Computed values

With collision-limit rate theory on PBE0-D3(BJ)//ωB97X-D3(BJ), we obtain for H + TiCl3 → HCl + TiCl2 (abstraction, gas phase) (remark: not checked against measurements; no saddle was found, and the real rate may be far lower; one step's saddle wasn't found in DFT) a log10 of an upper limit on the rate constant (cm³ molecule⁻¹ s⁻¹) at 100 °C in the high-pressure limit of -9.0, a log10 of an upper limit on the rate constant (cm³ molecule⁻¹ s⁻¹) at 200 °C in the high-pressure limit of -8.9, a log10 of an upper limit on the rate constant (cm³ molecule⁻¹ s⁻¹) at 300 °C in the high-pressure limit of -8.8 and a log10 of an upper limit on the rate constant (cm³ molecule⁻¹ s⁻¹) at 400 °C in the high-pressure limit of -8.7.

With collision-limit rate theory on CCSD(T)//ωB97X-D3(BJ), we obtain for the gas-phase ligand exchange CoCl2 + Al(CH3)3 → Co(CH3)Cl + Al(CH3)2Cl (remark: not checked against measurements; no saddle was found, and the real rate may be far lower; the pair may be trapped as a complex) a log10 of an upper limit on the rate constant (cm³ molecule⁻¹ s⁻¹) at 100 °C in the high-pressure limit of -9.5, a log10 of an upper limit on the rate constant (cm³ molecule⁻¹ s⁻¹) at 200 °C in the high-pressure limit of -9.4, a log10 of an upper limit on the rate constant (cm³ molecule⁻¹ s⁻¹) at 300 °C in the high-pressure limit of -9.4 and a log10 of an upper limit on the rate constant (cm³ molecule⁻¹ s⁻¹) at 400 °C in the high-pressure limit of -9.4.

Calculations on the protonolysis reaction AlCl3 + HN(CH3)2 → Al(N(CH3)2)Cl2 + HCl in the gas phase with collision-limit rate theory on PBE0-D3(BJ)//ωB97X-D3(BJ) (remark: the same calculation in ωB97M-V missed its lab check on rates; no saddle was found, and the real rate may be far lower; the pair may be trapped as a complex) yield a log10 of an upper limit on the rate constant (cm³ molecule⁻¹ s⁻¹) at 100 °C in the high-pressure limit of -17.7, a log10 of an upper limit on the rate constant (cm³ molecule⁻¹ s⁻¹) at 200 °C in the high-pressure limit of -16.1, a log10 of an upper limit on the rate constant (cm³ molecule⁻¹ s⁻¹) at 300 °C in the high-pressure limit of -15.1 and a log10 of an upper limit on the rate constant (cm³ molecule⁻¹ s⁻¹) at 400 °C in the high-pressure limit of -14.3.

With collision theory for hard spheres 5 Å across, we obtain for the gas-phase oxidative addition Ir(MeCp) + HI → IrH(MeCp)I (remark: not checked against measurements; no saddle was found, and the real rate may be far lower; needs a change of spin, so may be far slower; may be far slower at low pressure) an upper bound on log10(k_∞/cm³ molecule⁻¹ s⁻¹) on the singlet surface at 100 °C of -9.6, an upper bound on log10(k_∞/cm³ molecule⁻¹ s⁻¹) on the singlet surface at 200 °C of -9.6, an upper bound on log10(k_∞/cm³ molecule⁻¹ s⁻¹) on the singlet surface at 300 °C of -9.5 and an upper bound on log10(k_∞/cm³ molecule⁻¹ s⁻¹) on the singlet surface at 400 °C of -9.5.

Calculations on ZnCl2 + CH3OH → Zn(CH3O)Cl + HCl (gas-phase protonolysis) with collision-limit rate theory on r2SCAN-D4//ωB97X-D3(BJ) (remark: the same calculation in ωB97M-V missed its lab check on rates; no saddle was found, and the real rate may be far lower) yield a log10 of an upper limit on the rate constant (cm³ molecule⁻¹ s⁻¹) at 100 °C in the high-pressure limit of -21.8, a log10 of an upper limit on the rate constant (cm³ molecule⁻¹ s⁻¹) at 200 °C in the high-pressure limit of -19.1, a log10 of an upper limit on the rate constant (cm³ molecule⁻¹ s⁻¹) at 300 °C in the high-pressure limit of -17.3 and a log10 of an upper limit on the rate constant (cm³ molecule⁻¹ s⁻¹) at 400 °C in the high-pressure limit of -16.1.

With collision-limit rate theory on CCSD(T)//ωB97X-D3(BJ), we obtain for CoCl2 + HI → CoClI + HCl (gas-phase protonolysis) (remark: the same calculation in ωB97M-V missed its lab check on rates; no saddle was found, and the real rate may be far lower) a log10 of an upper limit on the rate constant (cm³ molecule⁻¹ s⁻¹) at 100 °C in the high-pressure limit of -9.6, a log10 of an upper limit on the rate constant (cm³ molecule⁻¹ s⁻¹) at 200 °C in the high-pressure limit of -9.5, a log10 of an upper limit on the rate constant (cm³ molecule⁻¹ s⁻¹) at 300 °C in the high-pressure limit of -9.5 and a log10 of an upper limit on the rate constant (cm³ molecule⁻¹ s⁻¹) at 400 °C in the high-pressure limit of -9.4.

Calculations on the metathesis reaction MoCl4 + BH3 → MoHCl3 + BH2Cl in the gas phase with collision-limit rate theory on ωB97M-V//ωB97X-D3(BJ) (remark: not checked against measurements; no saddle was found, and the real rate may be far lower) yield a log10 of an upper limit on the rate constant (cm³ molecule⁻¹ s⁻¹) at 100 °C in the high-pressure limit of -9.2, a log10 of an upper limit on the rate constant (cm³ molecule⁻¹ s⁻¹) at 200 °C in the high-pressure limit of -9.2, a log10 of an upper limit on the rate constant (cm³ molecule⁻¹ s⁻¹) at 300 °C in the high-pressure limit of -9.1 and a log10 of an upper limit on the rate constant (cm³ molecule⁻¹ s⁻¹) at 400 °C in the high-pressure limit of -9.1.

Calculations on the gas-phase ligand exchange MoO2F2 + AlI3 → MoO2FI + AlFI2 with collision theory for hard spheres 5 Å across (remark: not checked against measurements; no saddle was found, and the real rate may be far lower; one step's saddle wasn't found in DFT) yield a log10 of an upper limit on the rate constant (cm³ molecule⁻¹ s⁻¹) at 100 °C in the high-pressure limit of -9.7, a log10 of an upper limit on the rate constant (cm³ molecule⁻¹ s⁻¹) at 200 °C in the high-pressure limit of -9.6, a log10 of an upper limit on the rate constant (cm³ molecule⁻¹ s⁻¹) at 300 °C in the high-pressure limit of -9.6 and a log10 of an upper limit on the rate constant (cm³ molecule⁻¹ s⁻¹) at 400 °C in the high-pressure limit of -9.6.

With collision-limit rate theory on CCSD(T)//ωB97X-D3(BJ), we obtain for the gas-phase protolysis ScBr3 + HCl → ScBr2Cl + HBr (remark: the same calculation in ωB97M-V missed its lab check on rates; no saddle was found, and the real rate may be far lower) a log10 of an upper limit on the rate constant (cm³ molecule⁻¹ s⁻¹) at 100 °C in the high-pressure limit of -9.7, a log10 of an upper limit on the rate constant (cm³ molecule⁻¹ s⁻¹) at 200 °C in the high-pressure limit of -9.6, a log10 of an upper limit on the rate constant (cm³ molecule⁻¹ s⁻¹) at 300 °C in the high-pressure limit of -9.5 and a log10 of an upper limit on the rate constant (cm³ molecule⁻¹ s⁻¹) at 400 °C in the high-pressure limit of -9.5.

With collision-limit rate theory on PBE0-D3(BJ)//ωB97X-D3(BJ), we obtain for the gas-phase ligand exchange ZnCl2 + SiH3N(CH3)2 → Zn(N(CH3)2)Cl + SiH3Cl (remark: not checked against measurements; no saddle was found, and the real rate may be far lower) a log10 of an upper limit on the rate constant (cm³ molecule⁻¹ s⁻¹) at 100 °C in the high-pressure limit of -19.3, a log10 of an upper limit on the rate constant (cm³ molecule⁻¹ s⁻¹) at 200 °C in the high-pressure limit of -17.1, a log10 of an upper limit on the rate constant (cm³ molecule⁻¹ s⁻¹) at 300 °C in the high-pressure limit of -15.7 and a log10 of an upper limit on the rate constant (cm³ molecule⁻¹ s⁻¹) at 400 °C in the high-pressure limit of -14.7.

With collision-limit rate theory on CCSD(T)//ωB97X-D3(BJ), we obtain for the gas-phase silylation ScBr3 + SiH4 → Sc(SiH3)Br2 + HBr (remark: not checked against measurements; no saddle was found, and the real rate may be far lower) a log10 of an upper limit on the rate constant (cm³ molecule⁻¹ s⁻¹) at 100 °C in the high-pressure limit of -39.7, a log10 of an upper limit on the rate constant (cm³ molecule⁻¹ s⁻¹) at 200 °C in the high-pressure limit of -33.0, a log10 of an upper limit on the rate constant (cm³ molecule⁻¹ s⁻¹) at 300 °C in the high-pressure limit of -28.6 and a log10 of an upper limit on the rate constant (cm³ molecule⁻¹ s⁻¹) at 400 °C in the high-pressure limit of -25.5.

Calculations on the metathesis reaction TaBr5 + Al(CH3)2Cl → TaBr4Cl + Al(CH3)2Br in the gas phase with collision-limit rate theory on PBE0-D3(BJ)//ωB97X-D3(BJ) (remark: not checked against measurements; no saddle was found, and the real rate may be far lower) yield a log10 of an upper limit on the rate constant (cm³ molecule⁻¹ s⁻¹) at 100 °C in the high-pressure limit of -9.7, a log10 of an upper limit on the rate constant (cm³ molecule⁻¹ s⁻¹) at 200 °C in the high-pressure limit of -9.7, a log10 of an upper limit on the rate constant (cm³ molecule⁻¹ s⁻¹) at 300 °C in the high-pressure limit of -9.6 and a log10 of an upper limit on the rate constant (cm³ molecule⁻¹ s⁻¹) at 400 °C in the high-pressure limit of -9.6.

With collision theory for hard spheres 5 Å across, we obtain for the homogeneous gas reaction TiI4 + SiH2 → Ti(SiH2I)I3 (bond insertion) (remark: not checked against measurements; no saddle was found, and the real rate may be far lower; one step's saddle wasn't found in DFT; may be far slower at low pressure) a log10 of an upper limit on the rate constant (cm³ molecule⁻¹ s⁻¹) at 100 °C in the high-pressure limit of -9.4, a log10 of an upper limit on the rate constant (cm³ molecule⁻¹ s⁻¹) at 200 °C in the high-pressure limit of -9.3, a log10 of an upper limit on the rate constant (cm³ molecule⁻¹ s⁻¹) at 300 °C in the high-pressure limit of -9.3 and a log10 of an upper limit on the rate constant (cm³ molecule⁻¹ s⁻¹) at 400 °C in the high-pressure limit of -9.3.

With collision theory for hard spheres 5 Å across, we obtain for the gas-phase reaction WCl5 + Si(NH2)3 → WCl4 + SiCl(NH2)3 (second reactant: a molecular model of a K centre, which is a threefold Si with an unpaired electron; surface modeled: silicon nitride) (remark: not checked against measurements; no saddle was found, and the real rate may be far lower; the pair has a much lower bound form, so the molecule may stay on the site instead) a log10 of an upper limit on the rate constant (cm³ molecule⁻¹ s⁻¹) at 100 °C in the high-pressure limit of -9.6, a log10 of an upper limit on the rate constant (cm³ molecule⁻¹ s⁻¹) at 200 °C in the high-pressure limit of -9.5, a log10 of an upper limit on the rate constant (cm³ molecule⁻¹ s⁻¹) at 300 °C in the high-pressure limit of -9.5 and a log10 of an upper limit on the rate constant (cm³ molecule⁻¹ s⁻¹) at 400 °C in the high-pressure limit of -9.4.

Calculations on the gas-phase ligand exchange TiBr4 + AlCl3 → TiBr3Cl + AlBrCl2 with collision-limit rate theory on ωB97M-V//ωB97X-D3(BJ) (remark: not checked against measurements; no saddle was found, and the real rate may be far lower) yield a log10 of an upper limit on the rate constant (cm³ molecule⁻¹ s⁻¹) at 100 °C in the high-pressure limit of -9.7, a log10 of an upper limit on the rate constant (cm³ molecule⁻¹ s⁻¹) at 200 °C in the high-pressure limit of -9.6, a log10 of an upper limit on the rate constant (cm³ molecule⁻¹ s⁻¹) at 300 °C in the high-pressure limit of -9.6 and a log10 of an upper limit on the rate constant (cm³ molecule⁻¹ s⁻¹) at 400 °C in the high-pressure limit of -9.5.

Calculations on the gas-phase ligand exchange Al(CH3CH(CH3)O)(CH3)2 + AlH3 → AlH(CH3CH(CH3)O)(CH3) + AlH2(CH3) with collision-limit rate theory on PW6B95-D3(BJ)//ωB97X-D3(BJ) (remark: not checked against measurements; no saddle was found, and the real rate may be far lower; the pair may be trapped as a complex) yield a log10 of an upper limit on the rate constant (cm³ molecule⁻¹ s⁻¹) at 100 °C in the high-pressure limit of -9.5, a log10 of an upper limit on the rate constant (cm³ molecule⁻¹ s⁻¹) at 200 °C in the high-pressure limit of -9.4, a log10 of an upper limit on the rate constant (cm³ molecule⁻¹ s⁻¹) at 300 °C in the high-pressure limit of -9.4 and a log10 of an upper limit on the rate constant (cm³ molecule⁻¹ s⁻¹) at 400 °C in the high-pressure limit of -9.3.

With collision-limit rate theory on r2SCAN-D4//ωB97X-D3(BJ), we obtain for AlCl3 + N2H4 → Al(NH2NH)Cl2 + HCl (gas-phase protonolysis) (remark: the same calculation in ωB97M-V missed its lab check on rates; no saddle was found, and the real rate may be far lower; the pair may be trapped as a complex; a second search found a slower path, over a saddle) a log10 of an upper limit on the rate constant (cm³ molecule⁻¹ s⁻¹) at 100 °C in the high-pressure limit of -15.1, a log10 of an upper limit on the rate constant (cm³ molecule⁻¹ s⁻¹) at 200 °C in the high-pressure limit of -13.9, a log10 of an upper limit on the rate constant (cm³ molecule⁻¹ s⁻¹) at 300 °C in the high-pressure limit of -13.1 and a log10 of an upper limit on the rate constant (cm³ molecule⁻¹ s⁻¹) at 400 °C in the high-pressure limit of -12.5.

With collision theory for hard spheres 5 Å across, we obtain for the reaction InF3(g) + SiH3N(CH3)2(g) → In(N(CH3)2)F2(g) + SiH3F(g) (ligand exchange) (remark: not checked against measurements; no saddle was found, and the real rate may be far lower; one step's saddle wasn't found in DFT) a log10 of an upper limit on the rate constant (cm³ molecule⁻¹ s⁻¹) at 100 °C in the high-pressure limit of -9.5, a log10 of an upper limit on the rate constant (cm³ molecule⁻¹ s⁻¹) at 200 °C in the high-pressure limit of -9.5, a log10 of an upper limit on the rate constant (cm³ molecule⁻¹ s⁻¹) at 300 °C in the high-pressure limit of -9.4 and a log10 of an upper limit on the rate constant (cm³ molecule⁻¹ s⁻¹) at 400 °C in the high-pressure limit of -9.4.

With collision-limit rate theory on PW6B95-D3(BJ)//ωB97X-D3(BJ), we obtain for the gas-phase ligand exchange Ni(CH2CHCH2)Cp + Al(CH3)2Cl → NiCpCl + Al(CH2CHCH2)(CH3)2 (remark: not checked against measurements; no saddle was found, and the real rate may be far lower; one step's saddle wasn't found in DFT; needs a change of spin, so may be far slower) an upper limit on log10 of the high-pressure limiting rate coefficient in cm³ molecule⁻¹ s⁻¹ for the triplet channel at 100 °C of -19.6, an upper limit on log10 of the high-pressure limiting rate coefficient in cm³ molecule⁻¹ s⁻¹ for the triplet channel at 200 °C of -17.2, an upper limit on log10 of the high-pressure limiting rate coefficient in cm³ molecule⁻¹ s⁻¹ for the triplet channel at 300 °C of -15.7 and an upper limit on log10 of the high-pressure limiting rate coefficient in cm³ molecule⁻¹ s⁻¹ for the triplet channel at 400 °C of -14.6.

Calculations on the gas-phase protolysis HfF4 + N2H4 → Hf(NH2NH)F3 + HF with collision-limit rate theory on ωB97M-V//ωB97X-D3(BJ) (remark: this method missed its lab check on rates; no saddle was found, and the real rate may be far lower; a second search found a slower path, over a saddle) yield a log10 of an upper limit on the rate constant (cm³ molecule⁻¹ s⁻¹) at 100 °C in the high-pressure limit of -17.9, a log10 of an upper limit on the rate constant (cm³ molecule⁻¹ s⁻¹) at 200 °C in the high-pressure limit of -16.1, a log10 of an upper limit on the rate constant (cm³ molecule⁻¹ s⁻¹) at 300 °C in the high-pressure limit of -14.9 and a log10 of an upper limit on the rate constant (cm³ molecule⁻¹ s⁻¹) at 400 °C in the high-pressure limit of -14.1.

Calculations on the reaction HfF4(g) + SiH3N(CH3)2(g) → Hf(N(CH3)2)F3(g) + SiH3F(g) (ligand exchange) with collision-limit rate theory on CCSD(T)//ωB97X-D3(BJ) (remark: not checked against measurements; no saddle was found, and the real rate may be far lower; a second search found a slower path, over a saddle) yield a log10 of an upper limit on the rate constant (cm³ molecule⁻¹ s⁻¹) at 100 °C in the high-pressure limit of -11.7, a log10 of an upper limit on the rate constant (cm³ molecule⁻¹ s⁻¹) at 200 °C in the high-pressure limit of -11.2, a log10 of an upper limit on the rate constant (cm³ molecule⁻¹ s⁻¹) at 300 °C in the high-pressure limit of -10.9 and a log10 of an upper limit on the rate constant (cm³ molecule⁻¹ s⁻¹) at 400 °C in the high-pressure limit of -10.7.

Calculations on the gas-phase reaction MoOF4 + Si(NH2)3 → MoOF3 + SiF(NH2)3 (second reactant: a molecular model of a K centre, which is a threefold Si with an unpaired electron; surface modeled: silicon nitride) with collision theory for hard spheres 5 Å across (remark: not checked against measurements; no saddle was found, and the real rate may be far lower; the pair has a much lower bound form, so the molecule may stay on the site instead; the pair may be trapped as a complex) yield a log10 of an upper limit on the rate constant (cm³ molecule⁻¹ s⁻¹) at 100 °C in the high-pressure limit of -9.5, a log10 of an upper limit on the rate constant (cm³ molecule⁻¹ s⁻¹) at 200 °C in the high-pressure limit of -9.5, a log10 of an upper limit on the rate constant (cm³ molecule⁻¹ s⁻¹) at 300 °C in the high-pressure limit of -9.4 and a log10 of an upper limit on the rate constant (cm³ molecule⁻¹ s⁻¹) at 400 °C in the high-pressure limit of -9.4.

Calculations on the metathesis reaction ScBr3 + AlCl3 → ScBr2Cl + AlBrCl2 in the gas phase with collision-limit rate theory on PW6B95-D3(BJ)//ωB97X-D3(BJ) (remark: not checked against measurements; no saddle was found, and the real rate may be far lower; the pair may be trapped as a complex) yield a log10 of an upper limit on the rate constant (cm³ molecule⁻¹ s⁻¹) at 100 °C in the high-pressure limit of -9.7, a log10 of an upper limit on the rate constant (cm³ molecule⁻¹ s⁻¹) at 200 °C in the high-pressure limit of -9.6, a log10 of an upper limit on the rate constant (cm³ molecule⁻¹ s⁻¹) at 300 °C in the high-pressure limit of -9.6 and a log10 of an upper limit on the rate constant (cm³ molecule⁻¹ s⁻¹) at 400 °C in the high-pressure limit of -9.6.

Calculations on the gas-phase oxidative addition CoCp(CO) + SiH2Cl2 → CoH(SiHCl2)Cp(CO) with collision-limit rate theory on ωB97M-V//ωB97X-D3(BJ) (remark: this method missed its lab check on rates; no saddle was found, and the real rate may be far lower; needs a change of spin, so may be far slower; may be far slower at low pressure) yield an upper bound on log10(k_∞/cm³ molecule⁻¹ s⁻¹) on the singlet surface at 100 °C of -9.5, an upper bound on log10(k_∞/cm³ molecule⁻¹ s⁻¹) on the singlet surface at 200 °C of -9.5, an upper bound on log10(k_∞/cm³ molecule⁻¹ s⁻¹) on the singlet surface at 300 °C of -9.5 and an upper bound on log10(k_∞/cm³ molecule⁻¹ s⁻¹) on the singlet surface at 400 °C of -9.6.

Calculations on the metathesis reaction ZrCl4 + BH3 → ZrHCl3 + BH2Cl in the gas phase with collision-limit rate theory on PW6B95-D3(BJ)//ωB97X-D3(BJ) (remark: not checked against measurements; no saddle was found, and the real rate may be far lower) yield a log10 of an upper limit on the rate constant (cm³ molecule⁻¹ s⁻¹) at 100 °C in the high-pressure limit of -21.9, a log10 of an upper limit on the rate constant (cm³ molecule⁻¹ s⁻¹) at 200 °C in the high-pressure limit of -18.8, a log10 of an upper limit on the rate constant (cm³ molecule⁻¹ s⁻¹) at 300 °C in the high-pressure limit of -16.9 and a log10 of an upper limit on the rate constant (cm³ molecule⁻¹ s⁻¹) at 400 °C in the high-pressure limit of -15.5.

Calculations on the metathesis reaction NbBr5 + BH3 → NbHBr4 + BH2Br in the gas phase with collision-limit rate theory on PBE0-D3(BJ)//ωB97X-D3(BJ) (remark: not checked against measurements; no saddle was found, and the real rate may be far lower) yield a log10 of an upper limit on the rate constant (cm³ molecule⁻¹ s⁻¹) at 100 °C in the high-pressure limit of -9.4, a log10 of an upper limit on the rate constant (cm³ molecule⁻¹ s⁻¹) at 200 °C in the high-pressure limit of -9.3, a log10 of an upper limit on the rate constant (cm³ molecule⁻¹ s⁻¹) at 300 °C in the high-pressure limit of -9.2 and a log10 of an upper limit on the rate constant (cm³ molecule⁻¹ s⁻¹) at 400 °C in the high-pressure limit of -9.2.

With collision theory for hard spheres 5 Å across, we obtain for the homogeneous gas reaction MoCl4 + SiF2 → Mo(SiClF2)Cl3 (bond insertion) (remark: not checked against measurements; no saddle was found, and the real rate may be far lower; may be far slower at low pressure) a log10 of an upper limit on the rate constant (cm³ molecule⁻¹ s⁻¹) at 100 °C in the high-pressure limit of -9.5, a log10 of an upper limit on the rate constant (cm³ molecule⁻¹ s⁻¹) at 200 °C in the high-pressure limit of -9.5, a log10 of an upper limit on the rate constant (cm³ molecule⁻¹ s⁻¹) at 300 °C in the high-pressure limit of -9.4 and a log10 of an upper limit on the rate constant (cm³ molecule⁻¹ s⁻¹) at 400 °C in the high-pressure limit of -9.4.

Calculations on the homogeneous gas reaction ZrCl4 + SiH2 → Zr(SiH2Cl)Cl3 (bond insertion) with collision theory for hard spheres 5 Å across (remark: not checked against measurements; no saddle was found, and the real rate may be far lower; may be far slower at low pressure) yield a log10 of an upper limit on the rate constant (cm³ molecule⁻¹ s⁻¹) at 100 °C in the high-pressure limit of -9.4, a log10 of an upper limit on the rate constant (cm³ molecule⁻¹ s⁻¹) at 200 °C in the high-pressure limit of -9.3, a log10 of an upper limit on the rate constant (cm³ molecule⁻¹ s⁻¹) at 300 °C in the high-pressure limit of -9.3 and a log10 of an upper limit on the rate constant (cm³ molecule⁻¹ s⁻¹) at 400 °C in the high-pressure limit of -9.2.

Calculations on the gas-phase ligand exchange ZnCl2 + BH3 → ZnHCl + BH2Cl with collision-limit rate theory on r2SCAN-D4//ωB97X-D3(BJ) (remark: not checked against measurements; no saddle was found, and the real rate may be far lower) yield a log10 of an upper limit on the rate constant (cm³ molecule⁻¹ s⁻¹) at 100 °C in the high-pressure limit of -9.6, a log10 of an upper limit on the rate constant (cm³ molecule⁻¹ s⁻¹) at 200 °C in the high-pressure limit of -9.4, a log10 of an upper limit on the rate constant (cm³ molecule⁻¹ s⁻¹) at 300 °C in the high-pressure limit of -9.3 and a log10 of an upper limit on the rate constant (cm³ molecule⁻¹ s⁻¹) at 400 °C in the high-pressure limit of -9.3.

With collision-limit rate theory on PW6B95-D3(BJ)//ωB97X-D3(BJ), we obtain for the metathesis reaction HfI4 + Al(CH3)2Cl → HfClI3 + Al(CH3)2I in the gas phase (remark: not checked against measurements; no saddle was found, and the real rate may be far lower) a log10 of an upper limit on the rate constant (cm³ molecule⁻¹ s⁻¹) at 100 °C in the high-pressure limit of -9.7, a log10 of an upper limit on the rate constant (cm³ molecule⁻¹ s⁻¹) at 200 °C in the high-pressure limit of -9.6, a log10 of an upper limit on the rate constant (cm³ molecule⁻¹ s⁻¹) at 300 °C in the high-pressure limit of -9.6 and a log10 of an upper limit on the rate constant (cm³ molecule⁻¹ s⁻¹) at 400 °C in the high-pressure limit of -9.5.

Calculations on the metathesis reaction TiBr4 + AlH3 → TiHBr3 + AlH2Br in the gas phase with collision-limit rate theory on ωB97M-V//ωB97X-D3(BJ) (remark: not checked against measurements; no saddle was found, and the real rate may be far lower) yield a log10 of an upper limit on the rate constant (cm³ molecule⁻¹ s⁻¹) at 100 °C in the high-pressure limit of -9.4, a log10 of an upper limit on the rate constant (cm³ molecule⁻¹ s⁻¹) at 200 °C in the high-pressure limit of -9.3, a log10 of an upper limit on the rate constant (cm³ molecule⁻¹ s⁻¹) at 300 °C in the high-pressure limit of -9.3 and a log10 of an upper limit on the rate constant (cm³ molecule⁻¹ s⁻¹) at 400 °C in the high-pressure limit of -9.3.

Calculations on the metathesis reaction RhH(CO)4 + AlCl3 → RhCl(CO)4 + AlHCl2 in the gas phase with collision-limit rate theory on r2SCAN-D4//ωB97X-D3(BJ) (remark: not checked against measurements; no saddle was found, and the real rate may be far lower) yield a log10 of an upper limit on the rate constant (cm³ molecule⁻¹ s⁻¹) at 100 °C in the high-pressure limit of -29.9, a log10 of an upper limit on the rate constant (cm³ molecule⁻¹ s⁻¹) at 200 °C in the high-pressure limit of -25.5, a log10 of an upper limit on the rate constant (cm³ molecule⁻¹ s⁻¹) at 300 °C in the high-pressure limit of -22.6 and a log10 of an upper limit on the rate constant (cm³ molecule⁻¹ s⁻¹) at 400 °C in the high-pressure limit of -20.5.